Computed values

amorphous In-Zn oxide (In:Zn = 2:1), O atom (bonded to 2 In and 1 Zn at 1.96 to 2.13 Å), defect-free, quenched sample 6 by LAK on r2SCAN geometries (remark: such values missed their lab check; a learned potential made the glass) => oxygen-17 quadrupolar coupling C_Q 2.74 MHz
hydroxylated (101) face of α-cristobalite SiO2 with 4.9 OH nm⁻² present as single silanols, band of the antisymmetric Hf-Cl stretch of Cl bonded to Hf (one mode per cell) at the reacting site before the step O-HfCl3* + H2Se → O-HfCl2(SeH)* + HCl (earlier: HfCl4 binds at O-H and loses Cl as HCl), 1.6 nm² cell by rev-vdW-DF2 (remark: not checked against measurements; less sure, as it couples to atoms that were held) => integrated IR absorption intensity per cell, polarised along the surface normal 4.5 km/mol
CdTe (F-43m) with I on 3.12% of the Te sites (4.5×10²⁰ cm⁻³), periodic array of neutral dopants, at the undoped r2SCAN+rVV10 lattice, no spin-orbit coupling by TASK on r2SCAN geometries (remark: not checked against measurements) => doped-to-undoped band velocity ratio at the Fermi surface, corrected for supercell band folding 0.99, Fermi-surface spectral weight of the unfolded band 98 %, proportion of the band's wavefunction weight on I sites at E = EF 1.3 %, replaced-atom character of the undoped band at the Fermi surface 1.5 %
surface-hydroxylated m-HfO2(-111) (2.3 OH_t and 2.3 OH_br per nm²), surface Hf atom (bonded to 6 O, and to N of the adsorbate; 2.0 Å below the adsorbate-free surface's top heavy atom) beside intact adsorbed SiH2(NMe2)2, coverage 0.76 per nm² by r2SCAN ΔSCF on r2SCAN+rVV10 geometries (remark: its lab check passed, but had no case like this; a bond of the surface opens; less sure for a transition metal in a compound) => XPS chemical shift of Hf 4f7/2 from the substrate component 0.37 eV, initial-state contribution to the Hf 4f7/2 core-level shift relative to the substrate peak 0.37 eV, final-state component of the Hf 4f7/2 CLS (referenced to the substrate line) 0.00 eV
amorphous InGaZnO4 (cooled at 3 K/ps), H atom (neighbours In at 1.76 Å (which has 5 O), Zn at 2.22 Å (5 O); nearest O at 2.57 and 2.79 Å) at an O vacancy holding two H (charge 0; as two H on metals; the missing O was bonded to 2 In and 2 Zn; nearest metals In at 2.0 Å, Zn at 2.0 Å, Zn at 2.2 Å, In at 2.7 Å and Ga at 3.3 Å) by HSE06 on r2SCAN geometries (remark: such values missed their lab check, which had only other elements; a learned potential made the glass) => ²H quadrupolar coupling constant (C_Q) 0.059 MHz, EFG tensor asymmetry 0.15
(111) face of bare platinum, ordered monolayer of the phosphonic acid C11H23O3P (R-PO(OH)2 → RPO3H* + ½ H2, R = undec-10-enyl) by BEEF-vdW on rev-vdW-DF2 geometries (remark: this kind of calculation missed its lab check; at one density or more, includes a rearrangement of the surface) => grafting density σ with minimum energy per molecule (σ = 3.75, 4.28 or 5) 3.75 molecules/nm²
(0001)-oriented α-Al2O3 with its surface hydroxylated to 15.3 bridging OH per nm², N atom (in a molecule with no bond to the surface; bonded to 2 C and W; one of 2 alike) of intact adsorbed W(NtBu)2(NMe2)2, coverage 0.73 per nm² by r2SCAN ΔSCF on r2SCAN+rVV10 geometries (remark: its lab check passed, but had no case like this) => N 1s binding energy (referenced to the vacuum level of the adsorbate-free surface, calibrated to one measured line) 402.63 eV
clean GaAs(111)B-2×2, reaction H2O(g) → OH* + H* (dissociative adsorption) at two atoms of one trimer (bare As and bare As), 1.66 nm² cell by RPBE//r2SCAN+rVV10 (remark: r2SCAN+rVV10 missed its lab check on barriers; other bonds change too) => ΔE‡_rev 0.44 eV
baddeleyite (zirconium dioxide), Tc replacing Zr (Tc_Zr), charge 0, spin 3/2, about C1 symmetry, nucleus: Zr with 7 O at 2.06 to 2.29 Å, 3.36 Å from the atom with the most spin by r2SCAN on HSE06 geometries => N↑ − N↓ in the atom's Voronoi cell 0.009 electrons
the second transition state in the aqueous cleavage of the Si-N bond of SiF3-N(SiH3)2 (a cluster model of silicon nitride) by acid hydrolysis with H3O⁺, 2 further explicit waters, etchant at 1 mol/L, associative path; at this point: H transfer by ωB97M-V/SMD//B3LYP-D4 => Wiberg bond index of the Si–N bond to the leaving group 0.65, IAO net charge q(Si) of the central atom 2.01 e, partial charge on the leaving nitrogen from intrinsic atomic orbital analysis -1.23 e
wurtzite aluminum nitride (P6_3mc), Mg–H defect pair (Mg_Al–H_i), charge +1, spin 1/2, about Cs symmetry, nucleus: Mg with 4 N at 1.98 to 2.23 Å, part of the defect, 2.23 Å from the atom with the most spin by HSE06 (remark: the isotropic part lacks core polarization) => principal value of A(²⁵Mg) with the lowest magnitude 6.90 MHz, ²⁵Mg HFC principal component Aii (middle in magnitude) 12.4 MHz, largest-magnitude principal value of the ²⁵Mg hyperfine tensor 12.6 MHz
C (Fd-3m), Ir on C's site, charge -1, no free-carrier scattering, 1e20 defects/cm³ by PBEsol (partly with r2SCAN force constants) + T-matrix and Boltzmann transport (remark: the same calculation in r2SCAN missed its lab check on dopants that give free carriers; from a small supercell, whose images affect the defect strongly; the force constants are rough) => 300 K lattice thermal conductivity with phonon MFPs boundary-limited to 20 nm 60.8 W m-1 K-1, 300 K lattice thermal conductivity with phonon MFPs boundary-limited to 100 nm 150 W m-1 K-1, 300 K lattice thermal conductivity with phonon MFPs boundary-limited to 1000 nm 246 W m-1 K-1
Pt substituting for one N atom 2.1 Å below the (100) surface of TiN by rev-vdW-DF2 (remark: this method missed its lab check on pure metals) => defect formation energy of substitutional Pt at N site, referenced to elemental solid Pt and gaseous NH3 minus 3/2 H2 6.15 eV, energy of segregation from the corresponding site 4.3 Å deep to this site (negative if favorable) -0.34 eV
Cu (fcc) sigma-9 (114)[1-10] symmetric tilt boundary containing F, substituting for Cu 3.0 Å from the boundary plane, one solute atom per 1.08 nm² by r²SCAN (remark: this method missed its lab check) => dopant or impurity segregation energy, bulk Cu substitutional site as zero (negative if trapped) -0.29 eV
nitrogen vacancy with an added hydrogen atom near the interface of Al2O3 deposited on GaN(0001), 1.5 Å into the GaN from interface 1, the Ga face, (0001), of GaN against Al2O3 by r²SCAN (remark: one site in one model; the defect moves or rebonds away from this site; includes a wider rearrangement of the stack; the passivant doesn't stay bonded at the defect; its depth differs with its charge; not checked against measurements) => H binding energy (positive if bound) relative to interstitial H 5.1 Å into GaN, Fermi level at the GaN VBM 0.27 eV, Eb (positive = bound) vs. H_i at 5.1 Å depth in GaN, EF = (EV + EC)/2 of GaN 0.75 eV
interstitial H near the interface of HfSiO4 on Si(001), 0.2 Å into the amorphous HfSiO4 from interface 2, the lower (001) face of Si against HfSiO4, bonded to 2 Si at charge +1, bonded to 1 Si at charge -1 by HSE06 (remark: one site in one model) => total spin magnetisation in charge state +1 0.00 Bohr magnetons, minimum bond length at the H atom (H–Si bond), charge state +1 1.651 Å, Q(H) from IAO analysis, charge state +1 -0.14 e
aqueous-phase Al–O bond scission by HF + H3O⁺ in the Al2O3 model cluster Al(OH)F(H2O)-OAl(OH)2(H2O), 3 further explicit waters, etchant at 1 mol/L, its parts already together, a path on which the metal first binds the new group by LC-ωPBE-D3(BJ)/SMD//B3LYP-D4 (remark: this method missed its lab check; the change with temperature is unreliable; the metal has fewer neighbors than in many solids, so may react far more easily than its film; the metal may hold too few waters; ωB97M-V's barriers on metals are below measured ones; forms with a further bridge, which can be much lower, were left out) => common logarithm of the transition-state theory (TST) rate per bond per second with 1 molar pre-associated etchant at 80 °C 7.6
magnesium oxide (Fm-3m), Ga–Ti defect pair (Ga_Mg–Ti_Mg), charge 0, spin 1/2, about C2v symmetry, nucleus: Ga with 4 O at 2.08 to 2.24 Å, part of the defect, 2.62 Å from the atom with the most spin by DD-PBE0 on HSE06 geometries (remark: this charge is never the stable one) => ⁶⁹Ga quadrupolar coupling constant CQ -37.1 MHz, N↑ − N↓ in the atom's Voronoi cell -0.062 electrons
gaseous CF3CHFCHF2, name: 1,1,1,2,3,3-hexafluoropropane by G0W0@ωB97X-D3(BJ)//ωB97X-D3(BJ) => binding energy of occupied level 1 counted down from the HOMO, degenerate levels counted once 13.4 eV, binding energy of occupied level 2 counted down from the HOMO, degenerate levels counted once 14.2 eV, binding energy of occupied level 3 counted down from the HOMO, degenerate levels counted once 15.4 eV, binding energy of occupied level 4 counted down from the HOMO, degenerate levels counted once 15.8 eV, binding energy of occupied level 5 counted down from the HOMO, degenerate levels counted once 16.4 eV, binding energy of occupied level 6 counted down from the HOMO, degenerate levels counted once 16.7 eV
I on NbSi2(10-12), Si-terminated and precovered with 15.6 Si adatoms/nm², 1.53 nm² cell by RPBE//rev-vdW-DF2 (remark: the same calculation in rev-vdW-DF2 missed its lab check on clean surfaces; the surface itself rearranges; the layer rearranges into a lower form than its reference; an adsorbed state may be short-lived; the layer has a lower arrangement that the search missed; the layer is metastable) => Ead (negative = bound) -2.17 eV, change in E_ads with respect to the pristine surface (positive = less strongly bound) 0.08 eV
NiSi2 (Fm-3m), Au migration by the vacancy mechanism, on Si's site, paired with a vacancy of Si by PBEsol on r2SCAN geometries (remark: not checked against measurements) => solute–vacancy binding energy (positive = attractive) -0.24 eV
S-adsorbed Si(100) (θ = 3.4 S/nm², clean starting surface: p(2×2), buckled dimers), removal of one surface atom as Si(g), 1.18 nm² cell by r2SCAN+rVV10 (remark: not checked against measurements; a rebuilt layer, which a real surface needn't reach; an upper bound) => E_removal (easiest site found, any ligands from the surface) 6.00 eV
reaction (Cp)* → cyclo[CCHCHCHCH]* + H* on Ir(111) precovered with 3.9 N per nm², 1.03 nm² cell by harmonic transition-state theory on rev-vdW-DF2 (remark: this method missed its lab check on clean surfaces' barriers) => log₁₀ of the forward rate constant kf (s⁻¹) at 200 °C 2.6, log₁₀ of the forward rate constant kf (s⁻¹) at 300 °C 4.6, log₁₀ of the forward rate constant kf (s⁻¹) at 400 °C 6.1, common logarithm of the rate constant of the back reaction in s⁻¹ per site, at 300 °C and unit coverages 8.4
a-In–Ga–Zn–O with cation ratio In:Ga:Zn = 1:4:1, Ga atom (neighbours O at 1.84, 1.94, 2.00 and 2.06 Å; H at 1.57 Å; nearest metal Ga at 2.92 Å; 1.57 Å from the defect) at an O vacancy with one H 2.3 Å away (charge 0; as H on metal; the missing O was bonded to 1 In and 2 Ga; the metals nearest to the vacant site are Ga at 1.7 Å, Ga at 2.0 Å, In at 2.2 Å, Zn at 3.1 Å and Ga at 3.2 Å) by HSE06 on r2SCAN geometries (remark: not checked against measurements; a learned potential made the glass; this method's Ga and In couplings were 30 to 70% too small in two measured radicals; the isotropic part lacks core polarization; this form is never the stable one in HSE06) => Fermi contact term of the ⁶⁹Ga nucleus -89.0 MHz, smallest-magnitude principal value of the ⁶⁹Ga hyperfine tensor -73.0 MHz, principal ⁶⁹Ga hyperfine coupling constant of intermediate magnitude -96.0 MHz, ⁶⁹Ga hyperfine tensor eigenvalue of greatest magnitude -99.0 MHz
clean (010) face of orthorhombic NiSi (Pnma, shortest axis b), Cl atom (bonded to Si, and to Ni of the surface) of intact adsorbed SiCl2, coverage 0.89 per nm² by r2SCAN on r2SCAN+rVV10 geometries (remark: the thin slab distorts; the surface is metastable, as it has a lower form; at best metastable, as a reacted form is lower) => Bader effective charge of chlorine in the ground state -0.71 e, Q_Bader of Cl (final state, incl. core-hole charge) -0.09 e, increase in the adsorbate's Bader electron population with the core hole (an overestimate of the charge transfer) 0.80
gaseous SnH3(SiMe3), name: trihydrido(trimethylsilyl)tin by G0W0@ωB97X-D3(BJ)//ωB97X-D3(BJ) (remark: not checked against measurements) => binding energy of occupied level 8 counted down from the HOMO, degenerate levels counted once 16.9 eV, binding energy of occupied level 9 counted down from the HOMO, degenerate levels counted once 22.2 eV, binding energy of occupied level 10 counted down from the HOMO, degenerate levels counted once 23.1 eV
solution equilibrium [Sc(C3H2O4)(H2O)4]^+ + H2O <=> [Sc(C3H2O4)(OH)(H2O)4] + H^+ (water as solvent), ligand, in any protonation state: malonate by PBE0-D3(BJ)/SMD//B3LYP-D4 with 12 explicit outer waters (remark: the same calculation in ωB97M-V/SMD missed its lab check; the method's mean absolute error on like measurements is 2.2 log units) => pK_a at 25 °C 9.2
Nb_6 on Ru(0001) with 1 ML of H in fcc hollows, lowest form found, unreacted with the surface by PBEsol (remark: the same calculation in r2SCAN+rVV10 missed its lab check; a larger cell may hold a lower, longer shape; rests on an intact structure that is metastable against reacting with the surface; a cluster reacted with the surface in this method) => island binding energy per atom with respect to well-separated adatoms (> 0 if bound) 0.35 eV, reaction energy for cluster(N) → cluster(N−1) + isolated adatom, all adsorbed 1.05 eV, E_f/atom, referenced to the bulk metal 1.26 eV, fragmentation energy, N → 4 + 2 atoms, both fragments adsorbed 2.25 eV, fragmentation energy, N → 3 + 3 atoms, both fragments adsorbed 2.08 eV
gaseous Ru(SiCl3)Cl3 by ωB97X-D3(BJ) => dipole moment μ 1.21 D
Cl adsorbed on Al/Co-terminated CoAl(110), 1.5 Cl atoms/nm², most stable site by rev-vdW-DF2 => lowest of the three Cl normal-mode frequencies in a rigid host 117 cm^-1, middle of three vibrational eigenfrequencies with only the Cl atom free to move 129 cm^-1, Cl local vibrational mode (LVM) frequency, highest of three, host frozen 230 cm^-1
LiF(100), ligand transfer F* + HfCl4 → Cl* + HfFCl3, which hands Cl to a top Li atom (originally bonded to 5 F), 1.18 nm² cell by RPBE//r2SCAN+rVV10 (remark: r2SCAN+rVV10 missed its lab check on barriers; no saddle was found) => barrier height measured from the adsorbed state 0.18 eV
single adatom of Al at a step of type A (square microfacet) on Au(111) by transition-state theory on RPBE with r2SCAN+rVV10's prefactor (remark: the same calculation in r2SCAN+rVV10 missed its lab check on barriers; a lower site may have been missed; the adatom is metastable, as it's lower once it enters or rearranges the surface; only a scale, as the barrier is under 3 kT) => hopping rate per path for step descent at 250 °C 2.7e+11 s⁻¹, hopping rate per path for step descent at 400 °C 4.7e+11 s⁻¹